First-principles data

Crystal	Space group	Case	Theory	Result
1T-PdSe2	P-3m1	-	vdW-DF2	θD from elastic constants 190.7 K
C4H9NO4Se	Pc	at 1 GPa	HSE06+D3	d_max from O to its first coordination shell 1.271 angstrom; relative volume variation -5.222 %
RbKSnCl6	I-4	-	PET-OMAD-S+D3(BJ) (machine-learned potential)	VRH shear modulus G 7.78 GPa; polycrystalline Young's modulus (Hill) 20.55 GPa; elastic modulus C11 34.82 GPa; elastic modulus C12 7.84 GPa; elastic modulus C13 16.08 GPa; elastic modulus C33 23.06 GPa
Sr2IrPtGa4	Amm2	+0.75% biaxial strain in the (001) plane	PET-MAD-S 1.6 (machine-learned potential)	E_strained − E_unstrained 1.120 meV per atom; mean in-plane normal stress in the tension-positive convention 1.104 GPa
Cs5CoSO2	P4/mmm	-	r²SCAN	net magnetization 0.22 μ_B/atom
C6H6O7	P212121	at 1.5 GPa	optB86b-vdW	calculated minimum direct band gap 4.354 eV
CaIrFeGe2	I-4m2	-	MS-B86bl	net magnetization 0.29 μ_B/atom
Al2SiO5	Pnnm	+3.6% shear strain between [100] and [001]	PET-MAD-S 1.6 (machine-learned potential)	E_strained − E_unstrained 3.460 meV per atom; shear component of the stress tensor 2.859 GPa